First-principles data

Q: What does DFT (r2SCAN) give for a (100)-oriented surface of tetragonal Ni1 Sn3 Sr1 (I4mm) (outermost layer Ni1 Sn3 Sr1, subsurface Ni1 Sn3 Sr1)?
A: The change in distance of the outermost Ni atoms from the slab midplane on relaxation is -0.31 Å and the change in distance of the outermost Sr atoms from the slab midplane on relaxation is -0.09 Å.

Q: What does DFT (r2SCAN) give for a (011)-oriented surface of epsilon-copper(I) antimonide (outermost layer Cu, subsurface Cu and Cu)?
A: The change in distance of the outermost Cu atoms from the slab midplane on relaxation is -0.67 Å.

Q: What does r2SCAN+rVV10 give for a (011)-oriented surface of monoclinic nickel hexathiohypodiphosphate (C2/m) (outermost layer S, subsurface S, NiP and S)?
A: The change in distance of the outermost S atoms from the slab midplane on relaxation is -0.09 Å.

Task: estimate the r2SCAN+rVV10 result for a (100)-oriented surface of orthorhombic Ag2 Se1 Sn1 Te2 (Cmc2$_{1}$) (outermost layer Te, subsurface Ag).
Answer: change in distance of the outermost Te atoms from the slab midplane on relaxation 0.07 Å

Q: What does DFT (r2SCAN) give for the (102) surface of Sr2Sc2(B2O5)(BO3)2 (P-1) (ending in O over O and 2 O)?
A: The change in distance of the outermost O atoms from the slab midplane on relaxation is -0.20 Å.

Q: What does DFT (r2SCAN) give for the (10-14) surface of KYbS2 (R-3m) (ending in S over KYb)?
A: The change in distance of the outermost S atoms from the slab midplane on relaxation is 0.00 Å.

Q: What does DFT (r2SCAN) give for a (001)-oriented surface of tetragonal Al5 Ir4 Pt1 (P4/mmm) (outermost layer a half layer of Pt, subsurface Al)?
A: The change in distance of the outermost Pt atoms from the slab midplane on relaxation is -0.23 Å.

Task: estimate the DFT (r2SCAN) result for a (100)-oriented surface of cubic Bi1 Ni1 Se1 (P2$_{1}$3) (outermost layer BiSe, subsurface Ni).
Answer: change in distance of the outermost Se atoms from the slab midplane on relaxation -0.07 Å and change in distance of the outermost Bi atoms from the slab midplane on relaxation -0.01 Å